DD-r2SCAN run on zinc-blende GaAs in F4̄3m, S_As–Va_As complex, total spin moment of 1 μB in the +1 charge state and 0 μB in the 0 charge state (remark: one charge is never the lowest (negative U)) finished: (+/0) charge transition level above the VBM = 0.40 eV, donor ionization energy (+/0) = 0.95 eV
rev-vdW-DF2 run on SiH2I2 adsorbed on Si-terminated tetragonal WSi2(112) precovered with 4.8 CH3 per nm², 1.24 nm² cell finished: largest I-Si bond length inside the adsorbate = 2.46 angstrom, Si–H bond length in the adsorbate = 1.49 angstrom
ωB97M-V/SMD//B3LYP-D4 run on aqueous-phase reaction of H2O with Si(OH)₃-SiH₂SiH₃ (Si cluster model) that breaks the Si-Si bond, extra explicit H2O: 3, medium: pure water, mechanism: associative (remark: this method missed its lab check) finished: gas-phase electronic contribution to ΔG‡ at 25 °C = 40.6 kJ/mol, contribution of implicit solvation to the free energy of activation at 25 °C = -7.0 kJ/mol, zero-point component ΔE_ZPE of the Gibbs activation energy at 25 °C = 9.5 kJ/mol, thermal enthalpy term in the activation free energy at 25 °C = -4.5 kJ/mol, entropy term (-TΔS) of the free energy barrier at 25 °C = 51.6 kJ/mol
r2SCAN on HSE06 geometries run on wurtzite AlN in P63mc, Ta on Al's site, charge 0, spin 1, about C3v symmetry, nucleus: N with 3 Al at 1.86 to 1.89 Å and 1 Ta at 2.04 Å, 2.04 Å from the atom with the most spin, mean of 3 alike finished: C_Q(¹⁴N) = 0.47 MHz, site spin magnetisation (Voronoi-cell integration) = 0.088 electrons
r2SCAN+rVV10 on rescaled PBEsol geometries run on Co in Fm-3m, (5 -1 1) surface, unreconstructed, vicinal to (100) (remark: not checked against measurements) finished: work function = 4.44 eV
transition-state theory on r2SCAN+rVV10 run on a single Al adatom on Cu(110) under 1.5% of biaxial compression (remark: not checked against measurements; the prefactor is assumed, and may be tenfold off) finished: single-path rate of place exchange between adatom and surface atom at 25 °C = 8e+08 s⁻¹, single-path rate of place exchange between adatom and surface atom at 100 °C = 4.3e+09 s⁻¹, single-path rate of place exchange between adatom and surface atom at 250 °C = 3e+10 s⁻¹, single-path rate of place exchange between adatom and surface atom at 400 °C = 8.8e+10 s⁻¹
optB88-vdW//rev-vdW-DF2 run on Ni(PF₃)₄ adsorbate on the NiSi(111) slab with mixed Ni–Si termination and a pre-existing adlayer of 3.9 CH₃ units per nm², supercell area of 1.54 nm² (remark: the same calculation in rev-vdW-DF2 missed its lab check on clean surfaces) finished: ΔE_ads (negative for stable adsorption) = -0.73 eV, E_ads − E_ads(clean surface), positive if weaker = 0.01 eV
r2SCAN+rVV10//rev-vdW-DF2 run on reaction MoH2Cp2* → MoH2(cyclo[CCHCHCHCH])(Cp)* + H* on Mo(321) (remark: the same calculation in rev-vdW-DF2 missed its lab check; an adsorbate's ring lies on the surface, and has nearly left its metal; it probably has a faster way to split) finished: intrinsic activation energy of the surface step, from the adsorbed reactant = 0.44 eV
r2SCAN ΔSCF on r2SCAN+rVV10 geometries run on bare TiN(100), C atom (in C3H10NSi; bonded to 3 H and Si; one of 3 alike) of the adsorbed product of the step SiMe3(NHSiMe3) → SiMe3* + NHSiMe3*, coverage 0.86 per nm² (remark: not checked against measurements; the program warned about the relaxation's electronic state; the product may have lower forms; the hole is probably overscreened in this small cell; a charge-transfer final state, so the main line may lie higher) finished: core-level C 1s binding-energy shift (relative to C bonded to 3 H and Si in gaseous SiMe3(NHSiMe3), after adding the adsorbate-free surface's work function) = -1.31 eV, final-state (screening) part of the C 1s shift (relative to C bonded to 3 H and Si in gaseous SiMe3(NHSiMe3), after adding the adsorbate-free surface's work function) = -1.23 eV
G0W0@ωB97X-D3(BJ)//ωB97X-D3(BJ) run on gaseous TiEt4, name: tetraethyltitanium (remark: not checked against measurements) finished: ionisation energy of occupied level 7, counted from the highest, degenerate levels grouped = 14.2 eV, ionisation energy of occupied level 8, counted from the highest, degenerate levels grouped = 14.5 eV, ionisation energy of occupied level 9, counted from the highest, degenerate levels grouped = 14.9 eV, ionisation energy of occupied level 10, counted from the highest, degenerate levels grouped = 15.2 eV, ionisation energy of occupied level 11, counted from the highest, degenerate levels grouped = 19.6 eV, ionisation energy of occupied level 12, counted from the highest, degenerate levels grouped = 23.5 eV
HSE06 on r2SCAN geometries run on a-Ga-Zn-O (cation ratio Ga:Zn = 1:5), O atom (bonded to 4 Zn; 2.73 Å from the defect) at interstitial H (charge +1; as a hydroxyl; nearest metals Zn at 2.3 Å, Zn at 2.3 Å, Zn at 2.4 Å, Zn at 2.6 Å and Zn at 2.9 Å) (remark: such values missed their lab check; a learned potential made the glass; the sign means little, as η is near 1) finished: C_Q(¹⁷O) = -2.26 MHz
r2SCAN with HSE06 band edges run on ordered inverse spinel Zn₂SnO₄ in P4₁22, Cᵢ, growth conditions chosen to minimise the dopant's formation energy, C chemical potential 0 eV referenced to the element (remark: a lower state may be missing; not checked against measurements) finished: formation energy in the +2 charge state with the Fermi level at the valence band maximum = -1.05 eV, formation energy in the +1 charge state with the Fermi level at the valence band maximum = 1.76 eV, formation energy in the 0 charge state with the Fermi level at the valence band maximum = 4.68 eV
B3LYP-D4/C-PCM run on second transition state in the aqueous cleavage of the Si-O bond of Si(OH)3-OC(O)CH3 (a cluster model of deposited SiO2) by HF, 3 further explicit waters, etchant at 1 mol/L, associative path; at this point: H transfer finished: Si–O_LG distance (LG: leaving group) = 1.870 angstrom, magnitude of the imaginary vibrational frequency = 113 cm-1
r2SCAN ΔSCF on r2SCAN+rVV10 geometries run on hydroxylated (001) surface of monoclinic HfO₂ with 7.6 bridging OH groups per nm², surface O atom (bonded to H and 2 Hf, and to Hf of the adsorbate; level with the adsorbate-free surface's top heavy atom) beside the adsorbed product of the step O-Hf(C5H5)(NMe2)2* + H2O → O-Hf(C5H5)(NMe2)(OH)* + HNMe2 (earlier: HfCp(NMe2)3 binds at O-H and loses NMe2 as HNMe2), θ = 0.95 nm⁻² (remark: its lab check passed, but had no case like this; the product may have lower forms) finished: BE(O 1s) relative to E_vac of the surface prior to adsorption (single-line experimental calibration) = 537.36 eV, XPS chemical shift of O 1s from the substrate component = 2.06 eV, initial-state contribution to the O 1s core-level shift relative to the substrate peak = 1.14 eV, final-state (screening) contribution to the O 1s binding energy shift from the substrate line = 0.92 eV
r2SCAN+rVV10 run on polar orthorhombic Hf₀.₅Zr₀.₅O₂ whose cation sites are 6.25% Al and 3.12% Ti, with 1.56% of the O sites vacant to compensate, fully relaxed, single Zr₁₅Hf₁₄Al₂TiO₆₃ SQS finished: mean static dielectric constant at fixed strain = 26.2, clamped static relative permittivity along a (long axis) = 20.3, constant-strain static dielectric constant, b-axis component = 26.9, ε_33^S (static, polar axis c) = 31.4
LDA on r2SCAN+rVV10 geometries run on free-standing (111) slab of polar orthorhombic (Pca21) ZrO₂ with 6 cation layers, P_s ∥ c, OH⁻-covered positive face and H⁺-covered negative face (1 each), 2 Y on Zr and 1 V_O per 46 Å² cell, dopants in the surface cation layer under the H⁺ (remark: not checked against measurements; includes a lasting rearrangement of the host) finished: dopant solution energy (bixbyite Y₂O₃ consumed, monoclinic ZrO₂ formed) = -0.473 eV per Y
DFT-LDA run on polar o-HfO₂ with 6.25% of the cations replaced by Gd and 1.56% of the O sites left vacant as compensation, (111)-oriented film at +2% biaxial strain, single Hf₃₀Gd₂O₆₃ special quasirandom structure, lowest unconstrained polarization-switching path found for 32 formula units (remark: not checked against measurements) finished: switching barrier E_b = 29.6 meV per formula unit
r2SCAN molecular dynamics run on Sb₂Te₃, recoiling Te atom, tetradymite structure, recoil atom with 6 Sb bonds, 140-atom supercell at 0 K, r2SCAN+rVV10 equilibrium lattice, kicked along [0.61 -1 0.39 -0.08], 37° off the nearest bond, line of flight 1.6 Å from the Te atom 4.0 Å ahead (remark: not checked against measurements; from the kinematics of one head-on collision with a free atom) finished: minimum incident Xe ion energy to transfer the threshold displacement energy (any surviving defect) = 19.7 eV, electron beam energy threshold for any lasting displacement damage = 686 keV
r2SCAN+rVV10//rev-vdW-DF2 run on IrH(CO)₄ on the (111) surface of iridium precovered with 5.8 CO species per nm², supercell area of 1.03 nm² (remark: the same calculation in rev-vdW-DF2 missed its lab check on clean surfaces; the layer rearranges into a higher form than its reference, and a lower one may exist; an adsorbed state may be short-lived; it may split as it lands) finished: ΔE_ads (negative for stable adsorption) = -3.03 eV
HSE run on wurtzite BeO in P63mc, Bi on Be's site, with the pure elements as reservoirs (remark: not checked against measurements) finished: formation energy in the -1 charge state with the Fermi level at the valence band maximum = 19.62 eV, formation energy in the -2 charge state with the Fermi level at the valence band maximum = 27.23 eV, formation energy in the -3 charge state with the Fermi level at the valence band maximum = 35.06 eV
PBEsol on HSE06 geometries run on ZrO2/SiO2 on Si(001), Si dangling bond (backed by three Si) (charge 0; spin moment 1 μB; 0.6 Å into the Si from the Si/SiO2 interface at the channel's upper face; nearest its centre are Si at 0.0 Å, Si at 2.3 Å and Si at 2.4 Å) in a stack (remark: atoms' shifts narrowly missed their lab check; one small model of the interface) finished: initial-state O 1s binding energy shift due to the defect, for a single atom 4.4 Å from the defect centre = 0.00 eV
harmonic transition-state theory on r2SCAN+rVV10//rev-vdW-DF2 run on CH₂C(a) → CHC(a) + H(a) on Al-terminated Al₃Ti(110) predosed to a coverage of 10.7 C atoms/nm², supercell area of 1.4 nm² (remark: the same calculation in rev-vdW-DF2 missed its lab check on clean surfaces' barriers; the surface itself rearranges; the layer rearranges into a higher form than its reference, and a lower one may exist; the layer rearranges into a lower form than its reference; the layer has a lower arrangement that the search missed; counts from the reactant's rearranged layer; may include a further rebuilding of the surface) finished: log10 of the reverse rate constant in s⁻¹ at 300 °C, per site at unit coverages = 4.2
r²SCAN run on interfacial Pd at coincident Mo(110)/TiN(001), solute occupying the most open Mo site, one per 0.84 nm², surface cells matched 12:10, rotated by 26.2°, TiN strained -1.9% and -4.1% (remark: not checked against measurements; an idealized interface, with no sites tried inside the TiN) finished: segregation energy relative to a substitutional site in bulk Mo (negative = favorable segregation) = -1.09 eV
r2SCAN ΔSCF on r2SCAN+rVV10 geometries run on OH-terminated amorphous Ta₂O₅ (4.7 OH nm⁻²), Ti atom (in C9H21O3Ti; bonded to 3 O, and to 3 O of the surface) of the adsorbed product of the step O-H* + Ti(OiPr)4 → O-Ti(OiPr)3* + iPrOH, θ = 0.79 nm⁻² (remark: not checked against measurements; one small patch, and a learned potential made the glass; the surface is metastable, as it has a lower form; the product may have lower forms; less sure for a transition metal in a compound) finished: core-level Ti 2p3/2 binding-energy shift (relative to Ti bonded to 4 O in gaseous Ti(OiPr)4) = 0.09 eV, initial-state part of the Ti 2p3/2 shift (relative to Ti bonded to 4 O in gaseous Ti(OiPr)4) = 1.29 eV, final-state (screening) part of the Ti 2p3/2 shift (relative to Ti bonded to 4 O in gaseous Ti(OiPr)4) = -1.20 eV
LDA on r2SCAN+rVV10 geometries run on shorted capacitor of wurtzite Al₀.₆₇Sc₀.₃₃N (0001) on Mo(110) and under W(110), 8 cation planes thick, ordered alloy with zigzag chains of the rarer cation, bcc Mo and bcc W strained to fit the film, abrupt single-domain model, at the bottom electrode (remark: the same calculation in r2SCAN+rVV10 missed its lab check; includes any change in the interface's bonding) finished: n-type SBH difference between polarization states (away from minus toward the electrode) = -0.28 eV
r²SCAN run on Mg substituting for Al at the Σ3 (111)[11̄0] symmetric tilt grain boundary in RuAl with the CsCl structure, lowest-energy site, one solute atom per 0.62 nm² finished: closest Mg-Ru separation at the solute atom = 2.70 angstrom, closest Mg-Al separation at the solute atom = 3.10 angstrom, Bader charge of solute Mg = 1.59 e, magnesium solute atomic volume from Voronoi analysis = 16.3 Å^3
optB88-vdW//rev-vdW-DF2 run on Si₂H₆* → 2 SiH₃* step on MoSi₂(112) (tetragonal, Si-terminated) at an I precoverage of 5.6 atoms per nm², supercell area of 1.24 nm² (remark: not checked against measurements; the surface itself rearranges; the search may have missed a lower arrangement of the layer) finished: Δ_rE for separately adsorbed species = 0.26 eV
optB88-vdW//rev-vdW-DF2 run on reaction SiH3Cl* → SiH3* + Cl* on Si-terminated PtSi(011) (axes b < a < c) precovered with 3.8 CH2CHCH2 per nm², supercell area of 1.58 nm² (remark: not checked against measurements) finished: Δ_rE for separately adsorbed species = -0.95 eV
ωB97M-V/SMD//B3LYP-D4 run on aqueous Si-Ge scission with F⁻ as the etching species (SiH₂(GeH₃)-GeH₃ cluster for SiGe), 6 additional explicit H₂O, etchant at 1 mol L⁻¹, associative reaction path (remark: this method missed its lab check; ωB97M-V's barriers for Ge and SiGe are far above those from measured etch rates) finished: maximum Gibbs energy rise from the reactants or any minimum to a later transition state at 25 °C = 73.5 kJ/mol, log10 of the Eyring rate constant per bond (s⁻¹) at 25 °C and 1 M etchant = -0.1, log_10 of the second-order transition-state theory rate constant per bond in M⁻¹ s⁻¹ (25 °C, dilute limit) = -0.1
RPBE on r2SCAN geometries run on 4H-SiC(0001), with one OH on each top Si atom, recoil ejection of H from the surface, hydrogen at the very top of the slab, attached through 1 H–O bond, recoiling perpendicularly outward, 0 K, 0.98 nm² cell (remark: not checked against measurements) finished: rigid dissociation energy for loss of neutral H (no atoms relaxed) = 4.97 eV
RPBE//rev-vdW-DF2 run on Hf(CH3O)(MeCp)2(CH3)(NH3) adsorbed on Hf/N-terminated HfN(100) (remark: the same calculation in rev-vdW-DF2 missed its lab check) finished: ΔE_form, energy zero set by solid Hf and CH₄, H₂O, NH₃ and H₂ gases = 14.28 eV
GGA-PBEsol run on OsAl in Pm3̄m, antisite disorder, S = 0.75, where S = 1 is full order and S = 0 a random alloy, magnetic moments started ferromagnetic (remark: relaxed without spin) finished: closest Al···Al contact = 2.53 angstrom, minimum Al–Os nearest-neighbor distance = 2.46 angstrom, closest Os···Os contact = 2.49 angstrom